Calculated properties

When a pair made of an oxygen monovacancy and a zirconium monovacancy in HfZrO4 (HZO) (Pc) (polar orthorhombic phase, Hf and Zr in alternate (001) planes, charge -1, spin 1/2, on the O site with 1 Hf and 2 Zr at a mean 2.11 Å, about C1 symmetry, nucleus: Zr with 8 O at 2.04 to 2.73 Å, 2.73 Å from the atom with the most spin) is calculated with DD-PBE0 on HSE06 geometries (remark: this charge is never the stable one; the isotropic part is numerically unsure by about 3 MHz; the isotropic part lacks core polarization), the isotropic component of the ⁹¹Zr hyperfine tensor is 4.50 MHz.
We ran ωB97M-V//ωB97X-D3(BJ) on the gas-phase oxidative addition Ru(Me-amd)2(CO) + HCl → RuH(Me-amd)2Cl(CO) (Me-amd: N,N'-dimethylacetamidinate) (remark: this method missed its lab check on transition metals' reaction enthalpies; a species has a lower, rearranged form) and found that its enthalpy change from reactants to products at 298 K is -65.6 kJ/mol, its ΔGr at 1 bar and 100 °C is 2.4 kJ/mol, its ΔGr at 1 bar and 200 °C is 19.1 kJ/mol, its ΔGr at 1 bar and 300 °C is 35.4 kJ/mol and its ΔGr at 1 bar and 400 °C is 51.4 kJ/mol.
We ran DFT-r2SCAN on the (21-32) TB in TiB2 (AlB2 structure) and found that its nearest-neighbor B-B distance (shortest) is 1.72 Å, its shortest B–Ti interatomic distance is 2.15 Å and its nearest-neighbor Ti-Ti distance (shortest) is 2.70 Å.
We ran DFT-HSE06 on the Σ61 (650)[001] symmetric tilt grain boundary in diamond-cubic Si (remark: not checked against measurements; may depend on the cell's size) and found that its GBE (grain boundary energy) is 0.595 J/m².